DFT results

At the r2SCAN meta-GGA level, Ag$_{2}$Al$_{2}$Zn$_{3}$ (No. 12) shows an interband ε2 (3 eV) of 11 and an interband ε2 (5 eV) of 2.6.